First-principles data

[r2SCAN] Sc4Pd2AuZn in R-3m: interband ε2 (0.5 eV) = 78, interband ε2 (0.75 eV) = 25, interband ε2 (1 eV) = 12, interband ε2 (1.25 eV) = 6.9, interband ε2 (1.5 eV) = 6.7, interband ε2 (2 eV) = 6.1